DFT results

NH3* on Si-terminated CoSi2(111)
functional: rev-vdW-DF2
remark: this method missed its lab check
ΔE_ads (negative for stable adsorption): -0.87 eV

free-standing (-101) slab of monoclinic (P21/c) HfO2 with 8 cation layers, at +1.5% biaxial strain, bare
functional: r2SCAN+rVV10
remark: not checked against measurements
bulk in-plane stress parallel to the 5.26 Å cell axis at the film's strain (negative if compressive): 6.15 GPa
in-plane σ_bulk perpendicular to the 5.26 Å cell edge at the same strain (σ > 0 in tension): 5.71 GPa
abs(σxy) of the bulk at equal strain (x ∥ 5.26 Å cell edge, xy = film plane): 0.01 GPa
surface stress fxx (x along the 5.26 Å cell edge, tensile > 0): -4.44 N/m
surface stress ⊥ 5.26 Å cell edge (+ tensile, − compressive): 1.61 N/m
abs. shear surface stress (along the 5.26 Å cell axis): 0.02 N/m

clean (110) facet of W, MoCl5 adsorbed on a full inhibitor layer of N,N-dimethylaniline (bound by PhNMe2 → C8H10N* + ½ H2; 2.0 per nm²), 1.48 nm² cell, gas at 10 Pa
functional: transition-state theory on r2SCAN+rVV10
remark: not checked against measurements; the adsorbed precursor is ionized, so this holds only at about one per cell; with estimated vibrations
lg θeq for molecular adsorption at 400 °C, with no reactions considered: 0.0

amorphous In-Ga oxide (In:Ga = 1:1), O atom (bonded to 3 In; 3.05 Å from the defect) at an O vacancy holding two H (charge 0; as two H on metals; the missing O was bonded to 1 In and 2 Ga; nearest metals Ga at 1.9 Å, Ga at 2.0 Å, In at 2.2 Å, In at 3.5 Å and Ga at 3.7 Å)
functional: LAK on r2SCAN geometries
remark: such values missed their lab check; a learned potential made the glass
C_Q (e²qQ/h) of ¹⁷O: 4.10 MHz

polar orthorhombic (Pca21) ZrO2 with La on 12.5% of the cation sites and Ta on 12.5% of the cation sites, stress-free, one quasi-random Zr24La4Ta4O64 cell
functional: DFT-r2SCAN
remark: the polar phase is strongly distorted
average low-frequency dielectric constant at constant strain: 38.1
static k value along the long a-axis at fixed strain: 23.6
strain-clamped static dielectric constant εbb: 39.6
static dielectric constant along the polar c axis at fixed strain: 51.0

Σ33 (714)[11-2] STGB in CsCl-type IrAl
functional: RPBE
remark: not checked against measurements
GBE (grain boundary energy): 1.338 J/m^2

SrZn11 [I41/amd], r2SCAN structure
functional: r2SCAN + Boltzmann transport with a constant relaxation time
remark: this method missed its lab check on Hall coefficients for a constant mean free path; the mean Hall coefficient's sign depends on the scattering that is assumed
ordinary Hall effect (OHE) coefficient in a weak a-axis magnetic field at 295 K (negative for electrons): -1.43 ×10⁻¹⁰ m³/C
normal Hall coefficient at 295 K in a weak magnetic field parallel to c (negative for n-type conduction): -0.718 ×10⁻¹⁰ m³/C
ordinary Hall coefficient R0 in the weak-field limit at 295 K, averaged over directions (negative for electron-like carriers): -1.19 ×10⁻¹⁰ m³/C

single Cr atom on freestanding 1H-phase WS2 monolayer with two S vacancies on opposite faces at nearest sites
functional: RPBE on r2SCAN+rVV10 geometries
remark: the same calculation in r2SCAN+rVV10 missed its lab check
E_ads at the most favorable site, referenced to the isolated atom, positive for binding: 1.84 eV
energy at the penetration transition state, referenced to the free atom: 1.57 eV
energy change from an adatom on the pristine sheet to the most stable site: -1.29 eV
energy at the through-sheet saddle point with respect to an adatom on the defect-free sheet: 2.11 eV

cubic silicon [Fd-3m], Sb replacing Si at the coherent twin interface with (111) twin plane, charge +1, relative to its site in the bulk
functional: PBEsol on rescaled r2SCAN geometries (VASP)
remark: not checked against measurements
E_seg (hexagonal stacking, 1.2 Å from the fault midplane): -0.045 eV
site energy ΔE in a cubic (ABC) stacking environment, 2.0 Å from the central plane of the planar defect: 0.000 eV

gaseous SiEt, name: ethylsilicon
functional: r2SCAN-D4//ωB97X-D3(BJ)
remark: this method's mean absolute error is over its lab check's limit
adiabatic electron affinity: 1.07 eV

vapor-phase oxidative addition (OA) step Ru(CO)4 + SiH2Cl2 → RuH(SiHCl2)(CO)4
functional: ωB97X-D3(BJ)
r(Si···H) in the product (cleaved bond): 2.73 Å
Mayer's bond order for the ruptured silicon-hydrogen bond in the reaction product: 0.03
new Ru–Si bond length in the product: 2.40 Å
Ru–Si Mayer bond order in the product (new bond): 0.81
new Ru–H bond length in the product: 1.63 Å
Ru–H Mayer bond order in the product (new bond): 0.83

MgCp2 adsorbed on bare cubic TaN(100), distorted, coverage 0.65 per nm², intact
functional: r2SCAN+rVV10
remark: partly dissociated, with a bond stretched by over 18%; the thin slab distorts; the surface is metastable, as it has a lower form
min. d(C–Ta), adsorbate C to surface Ta: 2.56 Å
min. d(Mg–N), adsorbate Mg to surface N: 2.06 Å
maximum adsorption-induced Mg–C bond length change: 0.695 Å
largest Δr(C–C) upon adsorption: -0.024 Å

hexagonal titanium [P63/mmc], (01-19) facet, unreconstructed, vicinal to (0001)
functional: r2SCAN+rVV10 on rescaled PBEsol geometries
remark: not checked against measurements; run without spin, though a magnetic state lies lower
work function: 4.2 eV
experimental value: Ti (hcp, P63/mmc): work function = 4.33 eV

gaseous InMe2(NH2)
functional: PBE0-D3(BJ)
total dipole moment: 0.43 D
E_HOMO: -6.58 eV
calculated energy difference between the LUMO and the HOMO: 6.01 eV
zero-point vibrational energy: 249.8 kJ/mol
S⦵(298 K): 380 J/(mol K)
ω of the strongest IR band (harmonic): 592 cm-1

bare Ru(0001), reaction H2 → H* + H*, 1.01 nm² cell, gas at 10 Pa
functional: transition-state theory on optB88-vdW//r2SCAN+rVV10
remark: r2SCAN+rVV10 missed its lab check on barriers; assumes that the H is carried off; the adsorbed molecule has a nearly broken bond
log10 of the net rate per site in s⁻¹ at 150 °C, ignoring competing reactions: 5.3
log10 of the net rate per site in s⁻¹ at 250 °C, ignoring competing reactions: 5.2
log10 of the net rate per site in s⁻¹ at 350 °C, ignoring competing reactions: 5.2
log10 of the net rate per site in s⁻¹ at 450 °C, ignoring competing reactions: 5.1

Co [P63/mmc], cleavage through a sheet of interstitial H in the (0001) plane, 4.78 H per nm² or 1 per 4 primitive cells of the plane, neutral cell, cut between atomic planes 1.98 Å apart
functional: DFT-PBEsol
largest local moment μ_max for a cleavage gap opened by 0.25 Å without relaxation: 1.74 μB
largest local moment μ_max for a cleavage gap opened by 0.45 Å without relaxation: 1.76 μB
largest local moment μ_max for a cleavage gap opened by 0.52 Å without relaxation: 1.77 μB
largest local moment μ_max for a cleavage gap opened by 0.65 Å without relaxation: 1.78 μB
largest local moment μ_max for a cleavage gap opened by 0.9 Å without relaxation: 1.79 μB
largest local moment μ_max for a cleavage gap opened by 1.4 Å without relaxation: 1.80 μB

wurtzite aluminum nitride [P63mc], Ru_Al center, net spin 1 μB at charge +2 and 0 μB at charge +1
functional: DD-r2SCAN
remark: such values missed their lab check
emission linewidth at 0 K for electron capture by the +2 charge state: 0.55 eV
photoluminescence linewidth at 0 K for recombination of a valence-band hole with the defect in charge state +1: 0.52 eV

cubic Y6Pt13Ga4 [Im-3m], r2SCAN structure
functional: r2SCAN + spin-orbit coupling
average carrier speed at the Fermi level: 4.03 ×10⁵ m/s

clean (111) facet of Cu, reaction HfCp2Cl2 → Hf(C5H5)2Cl* + Cl* (HfCp2Cl2 = dichlorobis(cyclopentadienyl)hafnium) at a full inhibitor layer of acetylacetone (enol) (bound by Hacac → C5H7O2* + ½ H2; 2.7 per nm²), less one molecule per cell,, 1.48 nm² cell, gas at 10 Pa
functional: transition-state theory on rev-vdW-DF2//r2SCAN+rVV10
remark: not checked against measurements; a lower path may exist; the inhibitors move aside, over an unknown barrier; the product can fall back, so it assumes a further step that takes 1 s; with estimated vibrations
log10 of the net rate per site in s⁻¹ at 150 °C, ignoring competing reactions: -12.7
log10 of the net rate per site in s⁻¹ at 250 °C, ignoring competing reactions: -12.9
log10 of the net rate per site in s⁻¹ at 350 °C, ignoring competing reactions: -12.9

methylated a-SiO2 (SiOCH model) with 2.8 Si-CH3 and 1.4 OH per nm², reaction Ru(cymene)(chd) → Ru(cymene)* + chd (Ru(cymene)(chd) = (1,3-cyclohexadiene)(p-cymene)ruthenium), 1.45 nm² cell
functional: optB88-vdW//r2SCAN+rVV10
remark: not checked against measurements; one patch of a glass that a learned potential made; the slab may have a lower form
reaction energy between isolated reactants and isolated products: 2.61 eV

gas-phase dissociative electron attachment e⁻ + Ru(allyl)(cod) → Ru(cod) + allyl⁻, cod: 1,5-cyclooctadiene
functional: PBE0-D3(BJ)//ωB97X-D3(BJ)
remark: not checked against measurements
0 K thermochemical limit for the reaction: 2.33 eV

amorphous In-Ga-Zn oxide (In:Ga:Zn = 3:1:2), Ga atom (bonded to 4 O; 3.87 Å from the defect) at interstitial H (charge +1; as a hydroxyl; nearest metals Zn at 2.3 Å, Zn at 2.3 Å, In at 2.6 Å, In at 2.9 Å and In at 3.0 Å)
functional: HSE06 on r2SCAN geometries
remark: such values missed their lab check; a learned potential made the glass
⁷¹Ga QCC (C_Q): -16.5 MHz

hexagonal pentatitanium trisilicide, r2SCAN structure
functional: LAK + Boltzmann transport with a constant mean free path
remark: not checked against measurements
three-axis average of the transverse orbital MR at a field-mean free path product of 100 T nm: 1.1 %
three-axis average of the transverse orbital MR at a field-mean free path product of 1000 T nm: 30 %
orbital Δρ∥/ρ0 averaged over three axes at Bℓ = 100 T·nm: 0.36 %
orbital Δρ∥/ρ0 averaged over three axes at Bℓ = 1000 T·nm: 8.3 %

rhombohedral PZT 50/50 [R3m], N_i center
functional: DFT-r2SCAN
remark: the spin is unsure; a lower state may be missing; the guest may have taken a host atom's site
number of unpaired electrons (q = -3): 0.0

polar orthorhombic (Pca21) Hf0.5Zr0.5O2 with Ce on 6.25% of the cation sites, (111) film at +1% biaxial strain, one quasi-random Hf15Zr15Ce2O64 cell, single domain, axis 1 the long one and 3 along the polarization as counted from fluorite
functional: DFT (LDA)
remark: not checked against measurements
elastic constant C11: 376 GPa
elastic constant C22: 392 GPa
elastic constant C33: 379 GPa
elastic constant C23: 133 GPa
elastic constant C13: 121 GPa
elastic constant C12: 152 GPa

reaction Cu(dmap)2* → Cu(CH3N(CH3)CH2CH(CH2)O)(dmap)* + H* on Al-terminated θ-CuAl2(001), dmap: 1-dimethylamino-2-propoxide
functional: RPBE//rev-vdW-DF2
remark: this method puts whole depositions too far uphill; a bond is so stretched that an adsorbate may be little more than its pieces
energy of reaction with all species adsorbed separately: 0.74 eV

cobalt on the Ni sublattice at the Σ3 (112)[1-10] symmetric tilt grain boundary in NiAl with the CsCl structure, 2.49 solute atoms per nm²
functional: r2SCAN + Landauer transport
remark: this method missed its lab check on pure metals' clean boundaries; the solute hardly binds there; the solute's site lies off the boundary plane; what a magnetic solute adds depends strongly on the functional; the functionals differ on the solute's moment; may not be converged
specific resistance for spin-up electrons: 0.588 fΩ m²
spin-down specific resistance: 1.14 fΩ m²

atomic H adsorbed on bare bixbyite Y2O3(111), coverage 0.52 per nm²
functional: r2SCAN+rVV10
deformation energy of the surface: 1.20 eV
interaction energy (E_int) of the distorted fragments, adsorbate and surface: -3.25 eV
nonlocal vdW term of the adsorption energy: -0.09 eV
change in vibrational zero-point energy (ZPE) due to adsorption: 0.30 eV
highest-frequency harmonic mode of the adsorbate: 3714 cm-1

interstitial O2 in an amorphous In–Ga–Zn oxide with atomic ratio In:Ga:Zn = 1:1:2, at a site beside a void where it rests at charge 0 as a triplet O2 molecule, with O bonded to no metal, and O bonded to no metal, Fermi level at the conduction band minimum, against O2 gas
functional: DFT-HSE06
remark: a learned potential made the glass; not checked against measurements, and a related check on crystals missed; without dispersion; one site in one model
E_form, charge state 0: 1.30 eV
E_form, charge state -1: 0.73 eV
E_form, charge state -2: 0.65 eV

amorphous In-Ga-O with In:Ga = 3:1, In atom (bonded to 6 O; 3.90 Å from the defect) at interstitial H (charge +1; as a hydroxyl; nearest metals In at 2.6 Å, In at 2.7 Å, In at 2.8 Å, In at 2.9 Å and In at 3.0 Å)
functional: HSE06 on r2SCAN geometries
remark: such values missed their lab check, which had only other elements; a learned potential made the glass; includes a lasting rearrangement of the glass
quadrupole coupling constant C_Q of ¹¹⁵In: -249 MHz

α-gallium nitride, Ge_N center, net spin 1 μB at charge +4 and 2 μB at charge +3, in a metastable form at charge +4
functional: DD-r2SCAN + one-dimensional multiphonon theory with HSE06 coupling
remark: it has rearranged away from the named sites; one charge is never the lowest (negative U); the same atoms are lower as another defect; the spin is unsure; one vibration describes it poorly; from an extrapolated curve; other routes probably dominate; depends on where the coupling is taken; such values missed their lab check badly, and real capture can be far faster
direct NMP electron capture cross section, 300 K, charge state +4: 6.3e-21 cm²

splitting of surface-bound Mo(NH3)F6 into surface-bound Mo(NH3)F5 and one fluorine adatom on the (001) face of beta-Mo2N terminated by molybdenum and nitrogen
functional: optB88-vdW//rev-vdW-DF2
remark: this method puts whole depositions too far uphill
energy of reaction with all species adsorbed separately: -0.70 eV